The initial uptake of tetrakis(dimethylamido)hafnium after the inhibitor bis(dimethylamino)dimethylsilane (100 Pa; a full layer wherever it stays) on bare C54-TiSi2(001) substrate against an amorphous HfO2 substrate with 6.7 × 10¹⁴ OH/cm² (precursor gas at 10 Pa) was studied in transition-state theory on optB88-vdW//r2SCAN+rVV10 (no better than guessing on published processes) (remark: r2SCAN+rVV10 missed its lab check on sticking probabilities; first steps on ideal surfaces, not a film's selectivity; one patch of a glass that a learned potential made; the limits are for a further step that takes 1 s or no time; the slab has a lower form; this approach missed its lab check on selectivity; uptake on HfO2 is rough; uptake on TiSi2(001) may be too high), where its lower limit of log10 of the uptake rate on TiSi2(001) over that on HfO2 at 150 °C equals -12.9, its lower limit of log10 of the uptake rate on TiSi2(001) over that on HfO2 at 250 °C equals 7.9, its lower limit of log10 of the uptake rate on TiSi2(001) over that on HfO2 at 350 °C equals 8.4, its log10(r_TiSi2(001)/r_HfO2) upper bound (150 °C) equals -6.0, its log10(r_TiSi2(001)/r_HfO2) upper bound (250 °C) equals 13.6 and its log10(r_TiSi2(001)/r_HfO2) upper bound (350 °C) equals 13.3.